Computed values

When tetragonal ScMg$_2$Zr$_2$ [I4/mmm] is calculated with r2SCAN meta-GGA, the average Bader volume per Sc atom is 14.3 Å^3, the average Bader volume per Mg atom is 14.1 Å^3 and the average Bader volume per Zr atom is 35.8 Å^3.